First-principles data

Within DFT (r2SCAN), He at an interstitial site (He_i) in cubic AlMo3 in #223 (additional low-energy He_i geometry, neighbors Mo ×3 and Al ×1, nearest perfect-crystal Al site 1.68 Å away) is found to have a shortest He-Mo distance of 1.89 Å and a shortest He-Al distance of 1.94 Å.